compound  symmetry  case  functional  remark  result  experimental value
D8m pentatungsten trisilicide  -  -  r²SCAN  -  stiffness coefficient c<sub>11</sub> 506 GPa; stiffness coefficient c<sub>12</sub> 210 GPa; stiffness coefficient c<sub>13</sub> 179 GPa; stiffness coefficient c<sub>33</sub> 454 GPa; stiffness coefficient c<sub>44</sub> 114 GPa; stiffness coefficient c<sub>66</sub> 161 GPa  -
TiPdAu<sub>6</sub>  C2/m  -  r²SCAN  -  stiffness coefficient c<sub>46</sub> 14.4 GPa  -
Cs<sub>2</sub>MnSnSe<sub>4</sub>  Fddd  -  r²SCAN+rVV10  -  number of 5p electrons per tin atom in filled states 2.2; number of 4p electrons per selenium atom in filled states 4.8; centroid of the occupied Se 4p PDOS (E<sub>VBM</sub> = 0) -1.83 eV  -
AgSnTeO<sub>6</sub>  C2/c  -  r²SCAN  -  CB effective mass m<sub>e</sub>* at 11° from the a* direction 1.8 mₑ; electron effective mass along b 3.8 mₑ; m<sub>e</sub>* at 11° from c 8.2 mₑ  -
RbPaOS<sub>2</sub>  P2<sub>1</sub>/m  -  r²SCAN+rVV10  -  O-site V<sub>zz</sub> -2.26 ×10²¹ V/m²; O quadrupolar asymmetry parameter η<sub>Q</sub> 0.11; magnitude of e²qQ/h at the O site 1.40 MHz; highest O NQR frequency 0.419 MHz  -
NbFeRuGa  F-43m  -  r²SCAN  -  mean Bader basin volume V<sub>Bader</sub> of Nb 12.7 Å³; mean Bader basin volume V<sub>Bader</sub> of Fe 12.7 Å³; mean Bader basin volume V<sub>Bader</sub> of Ru 17.4 Å³; mean Bader basin volume V<sub>Bader</sub> of Ga 12.4 Å³  -
K3Zn2O4  C2/c  -  HSE  -  computed bandgap energy 0.00 eV  -
lanthanum oxyfluoride  Pnma  -  r²SCAN with spin–orbit coupling  -  magnitude of the valence-band spin splitting 0.00 meV; VB spin-splitting coefficient α 0.00 eV Å; magnitude of the conduction-band spin splitting 0.00 meV; spin-splitting coefficient α<sub>CB</sub> 0.00 eV Å  -
potassium hydrosulfide  P2<sub>1</sub>/m  -  r²SCAN  -  shear modulus μ 7.5 GPa; elastic modulus (E) 19.4 GPa; Poisson's ratio 0.30; D<sub>calc</sub> 1.73 g/cc; B 15.7 GPa; universal elastic anisotropy index 2.8  KSH (hexagonal, R-3m): density 1.69 g/cm³ (298 K)
Nb<sub>6</sub>RhIr  Pm-3  -  r²SCAN  -  mean Bader basin volume V<sub>Bader</sub> of Nb 15.2 Å³; mean Bader basin volume V<sub>Bader</sub> of Rh 21.4 Å³; mean Bader basin volume V<sub>Bader</sub> of Ir 23.9 Å³  -
SmPdZn  P-62m  -  r²SCAN  -  energy width ΔE of the hyperbolic window 0.00 eV; mean ε2 over 800–2500 nm (interband only, no Drude term) 43  -
Ti<sub>3</sub>Ir<sub>3</sub>Ge<sub>2</sub>Si  P-62m  -  r²SCAN  -  plasma frequency 2.40 eV; rms Fermi velocity ⟨v_F²⟩^(1/2) 1.86 ×10⁵ m/s; ρ<sub>0λ</sub> product 18.1 ×10⁻¹⁶ Ω m²; minimum plasma frequency 1.75 eV; Drude plasma energy (maximum over directions) 3.34 eV; ρλ product along the best axis 10.2 ×10⁻¹⁶ Ω m²  -
InGe<sub>2</sub>Te<sub>3</sub>  Immm  -  r²SCAN+rVV10  -  stiffness coefficient c<sub>44</sub> 11.6 GPa; stiffness coefficient c<sub>55</sub> 55.8 GPa; stiffness coefficient c<sub>66</sub> 20.2 GPa  -
NaIrF<sub>5</sub>  C2/c  -  HSE  -  max abs(m) in Ir atomic spheres 0.52 Bohr magnetons  -
(NH<sub>4</sub>)<sub>2</sub>NaVF<sub>6</sub>  C2/m  -  r²SCAN+U  -  hole mass 2° off the bc-plane normal 19 mₑ; m* of holes at 2° from the c-axis 42 mₑ; b-axis hole effective mass 49 mₑ  -
Sr2Pd5Si4  Cmce  -  r²SCAN  -  absorption cross section per particle volume (C<sub>abs</sub>/V) for a small sphere immersed in water, 400 to 700 nm 24 μm²/μm³; absorption cross section per particle volume (C<sub>abs</sub>/V) for a small sphere immersed in water, 700 to 1350 nm 7.9 μm²/μm³  -
Sc<sub>6</sub>NiRu<sub>2</sub>  Fmmm  Ru-99 Mossbauer data  r²SCAN  -  Ru isomer shift δ (vs. Ru metal) 0.10 mm/s; eQV_zz(Ru) 0.28 mm/s; Ru-site V<sub>zz</sub> 3.63 ×10²¹ V/m²; Ru quadrupolar asymmetry parameter η<sub>Q</sub> 0.08  -
Zr<sub>3</sub>Co  Cmcm  -  r²SCAN  -  plasma frequency 1.99 eV; rms Fermi velocity ⟨v_F²⟩^(1/2) 1.77 ×10⁵ m/s; ρ<sub>0λ</sub> product 24.3 ×10⁻¹⁶ Ω m²; minimum plasma frequency 1.50 eV; Drude plasma energy (maximum over directions) 2.55 eV; ρλ product along the best axis 16.0 ×10⁻¹⁶ Ω m²  -
LaZnGeF  P4/nmm  -  r²SCAN  -  reflectivity (450 nm) 48 %; reflectivity (550 nm) 49 %; reflectivity (633 nm) 44 %; reflectivity (650 nm) 43 %  -
Y<sub>2</sub>Ir<sub>3</sub>ZnGe<sub>4</sub>  P-4m2  -  r²SCAN  metallic, and in good metals electrons carry most of the heat  bulk modulus divided by modulus of rigidity 4.65; longitudinal sound velocity 4.31 km s⁻¹; transverse acoustic velocity 1.76 km s⁻¹; average elastic wave velocity v<sub>m</sub> 1.99 km s⁻¹; characteristic Debye temperature Θ 227 K; minimum lattice contribution to the thermal conductivity 0.64 W/mK  -
NaPt<sub>2</sub>Se<sub>3</sub>  P-3m1  -  r²SCAN  -  Bader partial charge averaged over Na sites 0.86 e; Bader partial charge averaged over Pt sites -0.05 e; Bader partial charge averaged over Se sites -0.25 e  -
La<sub>8</sub>ZnBi<sub>5</sub>  I-4  -  r²SCAN+rVV10  -  stiffness coefficient c<sub>11</sub> 88.8 GPa; stiffness coefficient c<sub>12</sub> 31.5 GPa; stiffness coefficient c<sub>13</sub> 22.4 GPa; stiffness coefficient c<sub>33</sub> 80.3 GPa; stiffness coefficient c<sub>44</sub> 18.2 GPa; stiffness coefficient c<sub>66</sub> 20.2 GPa  -
CaAgZn  Imm2  -  r²SCAN  -  absorption cross section per particle volume (C<sub>abs</sub>/V) for a small sphere immersed in water, 400 to 700 nm 25 μm²/μm³; absorption cross section per particle volume (C<sub>abs</sub>/V) for a small sphere immersed in water, 700 to 1350 nm 4.6 μm²/μm³  -
Rb2Hg2PdBr8  C2/m  -  r²SCAN+rVV10  -  stiffness coefficient c<sub>46</sub> -0.6 GPa  -
SrMg<sub>3</sub>Al<sub>2</sub>  C2/m  -  r²SCAN  -  reflectivity (450 nm) 68 %; reflectivity (550 nm) 63 %; reflectivity (633 nm) 62 %; reflectivity (650 nm) 62 %  -
CaThB<sub>8</sub>  Cmmm  -  r²SCAN  -  V/N 10.6 Å^3/atom  -
Ra<sub>2</sub>InRuO<sub>6</sub>  Fm-3m  -  r²SCAN  -  Weiss temperature -150 K  -
Ag2PbMnF8  P2/m  -  r²SCAN+U  -  Mn–F nearest-neighbor distance 1.81 Å; Ag–F nearest-neighbor distance 2.36 Å; Pb–F nearest-neighbor distance 2.47 Å  -
FrRb<sub>2</sub>PtO<sub>4</sub>  Immm  -  r²SCAN  -  net spin moment 0.00 μ_B/atom  -
Ba2UO2(PO4)2  C2/m  -  r²SCAN  elastically unstable  D<sub>calc</sub> 5.19 g/cc  -
Y<sub>2</sub>InC  R-3m  -  r²SCAN  -  heat of formation -0.54 eV/atom  -
MnPtCuZn  F-43m  -  r²SCAN  -  real part ε<sub>1</sub> of the complex permittivity for 633 nm light -3.2; dielectric loss factor ε″ at 633 nm wavelength 22  -